crystal  space group  method  remark  shear modulus (VRH average) [GPa]  modulus of elasticity (Hill average) [GPa]  elastic stiffness c11 [GPa]  elastic stiffness c12 [GPa]  elastic stiffness c13 [GPa]  elastic stiffness c33 [GPa]
CuNiTi4  P4/mmm  EAM (force field)  doubtful: it relaxed to a cell whose proportions differ from the given one's by over 8%  37.14  100.5  128.6  104.2  108.3  131.4